* AgYK2Br6 in Fm-3m: r²SCAN heat of formation -1.8 eV per atom